DFT results

intermediate in the aqueous cleavage of the B-O bond of B(OH)F-OSi(OH)3 (a cluster model of borosilicate glass) by HO2⁻ (keeping its O-O bond), 3 further explicit waters, etchant at 1 mol/L, associative path; at this point: adduct by ωB97M-V/SMD//B3LYP-D4 -> WBI of the B–O bond to the leaving group 0.80, central B atomic charge (IAO) 0.94 e, leaving-oxygen IAO charge -0.91 e